{"compound": "β-Si3N4(0001) with 6.0 NH2 and 6.0 NH per nm²", "system": "surface N atom (bonded to H and Si, and to Zr of the adsorbate; donating an H bond to N; level with the adsorbate-free surface's top heavy atom) beside the adsorbed product of the step N-Zr(C5H5)(NMe2)2* + NH3 → N-Zr(C5H5)(NH2)(NMe2)* + HNMe2 (earlier: ZrCp(NMe2)3 binds at N-H and loses NMe2 as HNMe2), coverage 0.67 per nm²", "method": "r²SCAN on r²SCAN+rVV10 geometries", "remark": "the product may have lower forms", "Bader atomic charge q(N) in the electronic ground state [e]": -1.82, "net Bader charge of the core-ionized nitrogen atom, core-hole charge included [e]": -1.50}